Computed values

formula & case & method & remark & diffusivity activation energy (Ea) [eV] \\
\hline
an extra O atom in amorphous Ir45Ta55 & mean over cells, without zero-point energy & RPBE on rescaled r2SCAN geometries & not checked against measurements; a site's energy may be too low, if the glass itself settled; for H in metallic glasses such barriers are mostly above the measured ones; a learned potential made the glass & 2.01 \\